Computed values

With TASK on r2SCAN geometries, we obtain for ZnO (space group P63mc) with 2.08% Zr occupancy of the Zn sites (8.8×10²⁰ Zr atoms per cm³) (periodic dopants in the neutral charge state, lattice vectors of the r2SCAN-relaxed undoped host, spin-orbit effects omitted) (remark: not checked against measurements) a Fermi energy measured from the bottom of the conduction band for rigid filling of the undoped host bands with as many electrons of 1.400 eV and a DOS at the Fermi level in the rigid-band approximation (undoped host, same electron density) of 2.5e+21 per eV per cm³.
Calculations on GaN (space group P63mc) with 2.08% O occupancy of the N sites (9.2×10²⁰ O atoms per cm³) (periodic dopants in the neutral charge state, lattice vectors of the r2SCAN-relaxed undoped host, spin-orbit effects omitted) with LAK on r2SCAN geometries (remark: not checked against measurements) yield a Fermi energy measured from the bottom of the conduction band in the dopant-free host with as many added electrons and a uniform neutralizing background of 1.137 eV.
Calculations on heavily doped InP (F-43m) with 3.12% substitution of P by Se ([Se] = 6.1×10²⁰ cm⁻³) (ordered doping with neutral centers, lattice parameters constrained to undoped r2SCAN+rVV10 values, excluding spin-orbit coupling) with TASK on r2SCAN geometries (remark: not checked against measurements) yield a Fermi energy measured from the bottom of the conduction band for rigid filling of the undoped host bands with as many electrons of 0.734 eV and a DOS at the Fermi level in the rigid-band approximation (undoped host, same electron density) of 4e+21 per eV per cm³.
With DFT (r2SCAN), we obtain for InGaZnO₄ in the R3m structure with 25% Ti occupancy of the Zn positions (dopant density 3.1×10²¹ cm⁻³) (Ga and Zn ordered into separate layers, periodic impurities in the neutral charge state, lattice vectors from r2SCAN before doping, SOC off) (remark: not checked against measurements; dopant states pin the Fermi level, so the carrier count is an estimate) a Fermi energy measured from the bottom of the conduction band for rigid filling of the undoped host bands with as many electrons of 1.837 eV and a DOS at the Fermi level in the rigid-band approximation (undoped host, same electron density) of 3e+21 per eV per cm³.